First-principles data

| Formula | Space group | Case | Method | Remark | Result |
|---|---|---|---|---|---|
| bare Cu(111) | - | C atom (bonded to 2 H, N and C; one of 2 alike) of intact adsorbed SiH3(NEt2), coverage 1.14 per nm² | r2SCAN ΔSCF on r2SCAN+rVV10 geometries | not checked against measurements | core-level C 1s binding-energy shift (relative to C bonded to 2 H, N and C in gaseous SiH3(NEt2), after adding the adsorbate-free surface's work function) -0.85 eV; initial-state part of the C 1s shift (relative to C bonded to 2 H, N and C in gaseous SiH3(NEt2), after adding the adsorbate-free surface's work function) 1.29 eV; final-state (screening) part of the C 1s shift (relative to C bonded to 2 H, N and C in gaseous SiH3(NEt2), after adding the adsorbate-free surface's work function) -2.14 eV |
| (101) surface of α-cristobalite SiO₂ with a single-silanol density of 4.9 nm⁻² | - | O atom (in Cl2HOV; bonded to H and V; accepting an H bond from O) of the adsorbed product of the step O-VCl3* + H2O + H2O → O-VCl2(OH)* + HCl + H2O (earlier: VCl4 binds at O-H and loses Cl as HCl), adsorbed at an areal density of 0.61/nm² | PBEsol ΔSCF on r2SCAN+rVV10 geometries | not checked against measurements; the product may have lower forms | O 1s binding energy shift relative to O bonded to 2 H in gas-phase H₂O -1.98 eV |
| interstitial hydrogen near the SiO₂/Si(110) heterointerface | - | 3.0 Å into a-SiO₂ from interface 2, 1 O neighbours at q = +1, 1 Si neighbours at q = -1, E_F = E_VBM(Si), vs. H₂ molecules | HSE06 hybrid DFT | one site in one model; its depth differs with its charge; not checked against measurements | formation energy of the -1 charge state 3.02 eV |
| short-circuited TiN(111)/wz-Al₀.₆₇Sc₀.₃₃N(0001)/TiN(111) heterostructure with each electrode terminated by its Ti plane | - | 8 cation planes thick, ordered alloy with zigzag chains of the rarer cation, rock-salt TiN strained to fit the film, abrupt single-domain model, with Hf in place of all the outermost cations at its top interface | LDA on r2SCAN+rVV10 geometries | not checked against measurements; the electrode is strained by up to 5.6%; such voltages were far off in lab checks, mostly with the wrong sign | built-in bias V_bi (TE minus BE electron barrier, D = 0) -0.30 V |
| amorphous oxide with a metal composition of In:Ga:Zn = 2:3:1 | - | O atom (bonded to 1 In and 2 Ga at 1.81 to 2.12 Å), pristine structure from quench run 4 | HSE06 on r2SCAN geometries | such values missed their lab check; a learned potential made the glass | C_Q (e²qQ/h) of ¹⁷O 4.86 MHz |
| cleavage of the In–O bond by H₂O₂ (O–O bond retained) in water for the InF₂(H₂O)-OIn(OH)₂(H₂O) cluster model of In₂O₃ | - | explicit solvation by 3 further H2O, 1 mol dm⁻³ etchant, mechanism in which the metal first coordinates the new ligand | r2SCAN-D4/SMD//B3LYP-D4 | this method missed its lab check; includes the metal's uptake of water; the metal may hold too few waters; forms with a further bridge, which can be much lower, were left out | G_rel of the reactant complex (RC) at 25 °C, with the infinitely separated reactants set to zero -86.3 kJ/mol; first transition-state free energy referenced to the reactants at infinite separation (indium–oxygen bond formation, 25 °C) -60.9 kJ/mol; free energy of intermediate 1 (bond not yet cleaved, new ligand other than water bound to the metal) at 25 °C with respect to the separated reactants -83.1 kJ/mol; Gibbs energy of the 2nd intermediate with respect to the infinitely separated reactants at 25 °C (bond retained, new group other than water coordinated to the metal) -82.2 kJ/mol; ΔG of the product complex vs. separated reactants (25 °C) -62.6 kJ/mol |
| magnesium-doped InSb (F-43m) with a dopant concentration of 4.5×10²⁰ atoms/cm³ (3.12% of the indium replaced) | - | periodic doping, neutral charge state, lattice vectors held at pristine r2SCAN+rVV10 values, SOC off | LAK on r2SCAN geometries | the same calculation in HSE06 missed its lab check | increase in the optical gap ΔE_g,opt (undoped host, rigid bands, equal hole density) 0.399 eV; hole optical mass from rigid-band filling of the pure host to the same carrier concentration 0.380 mₑ; unscreened ħω_p (undoped host, rigid bands, same hole concentration) 1.28 eV |
| hexafluoroacetylacetone (enol) adsorbed on GaN(0001), with NH2 on three in four of the top Ga atoms and NH3 on the rest | - | adsorbed as the whole molecule, 0.95 per square nanometre | r2SCAN+rVV10 | the slab has an unscreened polarization field; at best metastable, as a reacted form is lower in r2SCAN+rVV10 | closest nonbonded contact between adsorbate O and surface H 2.44 angstrom |
| reaction SiH₃Cl* → SiH₂Cl* + H* on Si-terminated Mo₃Si(110) precovered with 3.7 PF₃ per nm² | - | A = 1.35 nm² | harmonic transition-state theory on RPBE//rev-vdW-DF2 | the layer rearranges into a higher form than its reference, and a lower one may exist; the reactant is unbound in this method, so this means little | 200 °C forward rate constant, log10(k/s⁻¹) 10.8; 300 °C forward rate constant, log10(k/s⁻¹) 11.2; 400 °C forward rate constant, log10(k/s⁻¹) 11.6 |
| P-decorated bcc Mo Σ11(113)[11̄0] symmetric tilt GB | - | replacing Mo, 1.01 solute atoms per nm² | LAK + Landauer transport | the same calculation in r2SCAN missed its lab check on pure metals' clean boundaries; may not be converged | impurity-induced excess boundary resistance (resistance × area) 0.007 fΩ m²; resistance–area product (RA) 0.917 fΩ m²; mean electron reflection probability 51.9 %; G/A (Landauer) 0.5655 ×10¹⁵ S/m² |
| bare ZrN(100) | - | ordered monolayer of the phosphonic acid C8H19O3P (R-PO(OH)2 → RPO3H* + ½ H2, R = octyl), 3.82 molecules per nm², 2 per cell | BEEF-vdW on rev-vdW-DF2 geometries | not checked against measurements | reaction energy per molecule relative to the uncoated surface and gas-phase molecules (negative = favorable) -3.98 eV; work function of the unfunctionalized surface 2.70 eV |
| NiSi2 | Fm-3m | Co migration by the vacancy mechanism, starting from Co on Si's site and a vacancy of Si, whose lowest pair has Co moved to Ni's site | r2SCAN meta-GGA | not checked against measurements; an upper bound; activation energies built on it missed their lab check | barrier to long-range 3D migration 2.23 eV; highest transition-state energy among the impurity hops, referenced to the ground-state impurity–vacancy complex 1.81 eV |
| an extra O atom in amorphous Ti38B25N37 | - | in one cell, at the most stable site, with nearby atoms Ti 1.93, Ti 2.04, Ti 2.08 Å away | r2SCAN meta-GGA | a most stable site has a host atom moved to another place, and a lower one may have been missed; a learned potential made the glass | atoms-in-molecules (AIM) net charge on the O atom -1.28 e; approximate volume change per added O atom 6.4 Å³; Δr_max over all host atoms (found for N) 3.44 angstrom |
| oxygen vacancy (V_O) close to the interface of arsenic-terminated GaAs(001) with Al₂O₃ | - | 2.2 Å into the amorphous Al2O3 from interface 1, the upper As-terminated (001) face of GaAs against Al2O3, at a site bonded to 4 Al, Fermi level at the VBM of GaAs, against O2 molecules | r2SCAN meta-GGA | one site in one model; includes a wider rearrangement of the stack; not checked against measurements | formation energy of the +1 charge state 6.23 eV |
| BaF₂ | Fm3̄m | fluorite structure, uniaxial tension along [100], all other stress components relaxed | GGA-PBEsol | past the first instability in r2SCAN | σ_true at 32.5% tensile strain 24.5 GPa; σ_true at 35% tensile strain 25.9 GPa; σ_true at 37.5% tensile strain 27.0 GPa; σ_true at 40% tensile strain 27.9 GPa; σ_true at 42.5% tensile strain 28.5 GPa; σ_true at 45% tensile strain 28.9 GPa |
| CoH(PF₃)₄(ads) → Co(PF₃)₄(ads) + H(ads) on CoSi₂(111) (Si termination, Si precoverage 16.1 nm⁻²) | - | A = 1.49 nm² | rev-vdW-DF2 | this method missed its lab check on clean surfaces' barriers; no saddle, and the path may rise further | peak energy of the proposed reaction pathway with respect to the adsorbed reactant 0.26 eV; E_a,app along the proposed path (gas-phase reactant as reference) -0.26 eV |
| rearranged form of bare C54-TiSi2(001), after adsorbing 11.5 F per nm² | - | reaction 1/2 F2(g) → F(surface), 1.57 nm² cell | r2SCAN+rVV10 | not checked against measurements; a rebuilt layer, which a real surface needn't reach | mean energy of reaction for building up this coverage from zero -4.43 eV; average reaction energy from 7.7 per nm² to this coverage -4.36 eV |
| conversion of adsorbed Ir(acac)3 into adsorbed Ir(CH₃C(O)CC(CH₃)O)(acac)2 plus adsorbed H on Ir(211) covered beforehand with 4.4 Al per nm² | - | 1.82 nm² cell, acac: acetylacetonate | rev-vdW-DF2 | this method missed its lab check on clean surfaces' barriers | activation energy from the adsorbed reactant 0.33 eV; apparent activation energy relative to the gas-phase reactant -2.64 eV |
| baddeleyite-type HfO₂ | - | Liᵢ-Ca_Hf associate, charge state -1 | r2SCAN meta-GGA | such values missed their lab check, which had only other elements | initial-state Hf 4f core-level binding energy shift relative to the pristine crystal for an atom 3.0 Å from the defect center -0.25 eV; initial-state Hf 4f ΔBE referenced to the defect-free host (1 atom, distance to defect center 3.4 Å, algebraic minimum over 2 nonequivalent sites at that distance) -0.27 eV; Hf 4f BE shift vs. defect-free bulk in the initial-state approximation (single atom 3.4 Å from the defect centre, higher-valued of 2 environments at this distance) -0.17 eV; initial-state Hf 4f core-level binding energy shift relative to the pristine crystal for an atom 3.8 Å from the defect center -0.05 eV; initial-state Hf 4f core-level binding energy shift relative to the pristine crystal for an atom 4.2 Å from the defect center -0.38 eV |
| cubic BAs | F-43m | Si migration by the interstitial mechanism, path: the lowest for long-range travel, charge 0 | HSE06 hybrid DFT | a rival form or path lies close; not checked against measurements | migration volume (positive if pressure raises the barrier) -1.9 Å³; dE_m/dε for in-plane biaxial strain, (001) plane (ε > 0 in tension, min. over orientations) -25 meV/%; maximum ∂E_m/∂ε_biax over orientations, (001) plane, tensile strain positive 130 meV/%; min. dE_m/dε over orientations (uniaxial stress ∥ [110], tensile ε > 0) -115 meV/%; (∂E_m/∂ε)_max over orientations, uniaxial stress along [110], tension positive 92 meV/% |
| W(110)-(2×1)-O (θ = 1/2, 3-fold hollow sites) | - | C atom (in C2H5; bonded to 3 H and C) of the adsorbed product of the step ZnEt2 → ZnEt* + Et*, adsorbed at an areal density of 0.88/nm² | r2SCAN on r2SCAN+rVV10 geometries | the product may have lower forms | C Bader charge (ground state) -0.01 e; QTAIM charge of C in the presence of the core hole, including the hole's charge -1.12 e; increase in the adsorbate's Bader electron population with the core hole (an overestimate of the charge transfer) 0.48 |
| clean AlAs(001) with the c(4×4)β reconstruction | - | reaction H2(g) → H* + H* (dissociative adsorption) at the two atoms of one dimer (bare As and bare As), for the centre dimer of a block in a cell of 1.28 nm² | HSE06-D3(BJ)//r2SCAN+rVV10 | not checked against measurements | adsorption energy of the reactant before it reacts (negative values mean binding) -0.06 eV |
| GaAs | - | V_Ga-O_As associate, total magnetization (μB): 1 for q = -1, 0 for q = -2 | r2SCAN meta-GGA | such energies were too low in their lab check | photon energy of vertical emission on electron capture at charge -1, if radiative 0.48 eV; vertical defect-to-conduction-band transition energy, initial charge -2 0.69 eV; vertical emission energy for radiative hole capture at charge state -2 0.26 eV; vertical excitation energy from the VBM to the defect level, initial charge state -1 0.48 eV |
| aqueous cleavage of the B-O bond of BF₂-OSi(OH)₃ (a cluster model of borosilicate glass) by HF with HCl | - | associative mechanism, 3 additional explicit waters, preformed etchant complex at 1 mol/L | ωB97M-V/SMD//B3LYP-D4 | this method missed its lab check; the change with temperature is unreliable; rough, as its top isn't a saddle | free energy of activation ΔG_act (80 °C, max. rise from reactants or any prior minimum) 65.7 kJ/mol; base-10 logarithm of the per-bond Eyring rate in s⁻¹ at 80 °C and a pre-associated etchant concentration of 1 mol L⁻¹ 3.1 |
| Zn on Hf's site near the interface of amorphous HfO2 on amorphous InGaZnO4 | - | 5.5 Å into the amorphous HfO2 from interface 2, at a site bonded to 7 O | HSE06 hybrid DFT | one site in one model; a metastable level; involves a charge at which the stack's own anions bond to each other; this method missed its lab check | defect level (0/-1) above E_V of a-InGaZnO₄ 2.24 eV; conduction band minimum of amorphous InGaZnO₄ minus the (0/-1) charge transition level 0.38 eV; defect level (0/-1) above E_V of a-HfO₂ 1.86 eV; conduction band minimum of amorphous HfO₂ minus the (0/-1) charge transition level 3.70 eV |
| the gas-phase ligand exchange MoH2(O)Cl2 + SiH4 → MoH3(O)Cl + SiH3Cl | - | - | CCSD(T)//ωB97X-D3(BJ) | not checked against measurements | Δ_rH(298 K) 1.1 kJ/mol |
| sinoite (Si₂N₂O) | - | Arᵢ defect, in the energetically most favorable arrangement on its migration route | HSE06 hybrid DFT | not checked against measurements | V_rel (q = 0) 13.5 Å³ |
| a-Ga-Zn-O (cation ratio Ga:Zn = 1:5) | - | O atom (bonded to 4 Zn at 1.91 to 1.98 Å), pristine structure from quench run 6 | r2SCAN meta-GGA | such values missed their lab check; a learned potential made the glass | C_Q (e²qQ/h) of ¹⁷O 1.01 MHz; EFG asymmetry parameter η 0.87 |
| La,Cl-codoped polar orthorhombic Hf₀.₅Zr₀.₅O₂ (Pca2₁) with La on 6.25% of cation sites and Cl on 3.12% of anion sites | - | fully relaxed, one Hf₁₅Zr₁₅La₂O₆₂Cl₂ SQS, uniform shift-across (SA) switching path through Pbcm, O passing through the cation planes | r2SCAN+rVV10 | - | cell volume per cation at the saddle point 34.32 Å³; computed band gap (at the transition state) 4.1 eV |
| SiH₃Cl on Co/Si-terminated CoSi(100) with 8.5 preadsorbed Cl atoms/nm² | - | A = 1.17 nm² | RPBE//rev-vdW-DF2 | the same calculation in rev-vdW-DF2 missed its lab check on clean surfaces; the surface itself rearranges; an adsorbed state may be short-lived; it may split as it lands; it binds differently on the clean surface | change in adsorption energy relative to the clean surface (positive = weaker binding) 0.87 eV |
| AlN | - | Hᵢ-Li_Al associate, charge +1, Cs symmetry, atom: the defect's H, with 1 N and 1 Li as neighbours | r2SCAN meta-GGA | the ground state's spin is unsure | angle at the hydrogen atom between its bonds to N and Li 167 deg; H···N distance to the nearest acceptor that the N–H bond points toward 2.41 angstrom; N···N distance to the nearest acceptor that the N–H bond points toward 3.27 angstrom; donor–hydrogen–acceptor angle for N–H and the nearest acceptor it faces (N) 142 deg |
| clean β-Si₃N₄(0001) slab | - | surface Si atom (bonded to 3 N, and to C of the adsorbate; 0.2 Å below the adsorbate-free surface's top heavy atom) beside reacted SiHMe3 (split into C2H7Si (on N and Si) and CH3 (on Si)), adsorbed at an areal density of 0.67/nm² | r2SCAN+rVV10 | the surface is metastable, as it has a lower form; other products may be lower | length of the shortest silicon–nitrogen bond 1.74 angstrom; longest Si–N bond length 1.81 angstrom; bond length between surface Si and adsorbate C 1.84 angstrom |